rhombohedral Al₄Rh (R-3m, no. 166) was studied in LDA, where its mean density of states in a window of roughly ±0.2 eV centred on E_F equals 0.440 states/eV per atom. tetragonal HfNi₂Si₂ (I4/mmm, no. 139) was studied in RPBE, where its atomic volume equals 13.9 Å³/atom. Within HSE06@PBE, a two-dimensional structure of cadmium(II) iodide (biaxial in-plane strain ε = +2%) is found to have a calculated min. direct gap of 3.624 eV. orthorhombic PZT 50/50 (Pmm2, no. 25) ((001) in-plane biaxial strain of +2.4%) was studied in PBEsol, where its calculated band gap equals 2.20 eV.